DFT results

[r2SCAN with HSE06 band edges] Be2Ge2As3P in C2, P vacancy (remark: further charges may be stable): free-to-bound emission linewidth at 300 K (hole capture in charge state -1) = 0.24 eV